Compound	System	Functional	Remark	O 1s binding energy shift without final-state effects, relative to the O average in the defect-free film [eV]	Initial-state chemical shift of the O 1s XPS binding energy from the same atom's defect-free value [eV]
a-InGaZnO4 at a low density of 5.24 g/cm³	O atom (bonded to 1 In and 2 Ga; 2.66 Å from the defect) at an O vacancy holding one H (charge -1; as H on metal; the missing O was bonded to 2 Ga and 1 Zn; nearest metals Ga at 2.0 Å, Ga at 2.2 Å, In at 2.6 Å, Zn at 2.6 Å and Ga at 3.3 Å)	r2SCAN	not checked against measurements; a learned potential made the glass; it may ionize in a larger cell; metals trap two of the electrons, and in HSE06 such forms are almost never as stable as charge +1; without the cell's charged background, about 0.2 eV higher per unit of positive charge; with the core hole its sign may differ	0.24	-0.04